DFT results

tetragonal Fe₂ZrSi₂(100) (I4/mmm, #139), 5.7 Å thick by DFT-PBEsol → surface formation energy 2.93 J m-2
Sr4Ag (Fdd2), (010) surface, 7.5 Å film by DFT-PBEsol → DOS within ~0.2 eV of E_F 0.950 states/eV per atom
tetragonal CoPt₂Pd₂ (I4/mmm, #139) by DFT-r2SCAN → unit cell dimension a 2.716 angstrom, unit-cell parameter c 19.47 angstrom, mass density 15.31 g/cm³, mean nearest-neighbor separation 2.661 angstrom, closest atom–atom distance 2.625 angstrom
AgHg2TlS4 (I-42m), Bi substituting for Hg, 25% Bi by DFT-HSE06 → calculated widest band gap in the vicinity of the Fermi level 0.661 eV, calculated energy gap between occupied and unoccupied states 0.000 eV
kesterite copper zinc tin selenide (I4̄, #82), Ga-on-Sn substitution (Ga_Sn), 1 out of 4 by OFR2 → calculated widest band gap in the vicinity of the Fermi level 0.206 eV, calculated energy gap between occupied and unoccupied states 0.000 eV [experiment: undoped Cu2ZnSnSe4 (tetragonal, I-4): band gap 1.0 eV]
Co2HfSi2 (I4/mmm), Zn substituting for Co, 1 in 10 by vdW-DF2 → DOS within ~0.4 eV of E_F 0.637 states/eV per atom
GaAlAs2 (Imm2), (100) surface, 7.4 Å film by DFT-HSE06 → calculated band gap 0.00 eV
SrZnO2 (Cmcm) by WC → E_f -2.29 eV per atom
orthorhombic SrAuAg (Pnma, #62), Ca-on-Sr substitution (Ca_Sr), 1 out of 8 by MACE-MPA-0 (machine-learned potential) → substitution energy E_sub 0.07 eV
tetragonal TiPd₅Si (P4/mmm, #123), neutral interstitial Pd (Pdᵢ), 28 atoms per supercell, pure elements as reference by DFT-PBEsol → E_form 1.31 eV
orthorhombic Sr₂Au (Pnnm, #58), neutral Sr vacancy defect (v_Sr), Au-rich environment, 24 atoms per supercell by DFT-PBEsol → E_form 1.19 eV
cubic dititanium carbide, neutral interstitial C (Cᵢ), 24-atom host supercell by DFT-r2SCAN → DOS within ~0.4 eV of E_F 0.494 states/eV per atom